Calculated properties

formula; symmetry; theory; result
Sr2MnSbO6; I4/m, no. 87; r2SCAN+U; "mass density 5.95 g/cc; energy relative to competing phases -23 meV per atom"
LiLa2Ni4Ge3; P4mm, no. 99; DFT (r2SCAN); heat of formation -0.51 eV/atom
Ti3C2As(10-12); P63/mmc, no. 194; DFT (r2SCAN); surface energy γ 1.89 J m⁻²
MgMn2Si2; I4/mmm, no. 139; DFT (r2SCAN); bulk modulus 102 GPa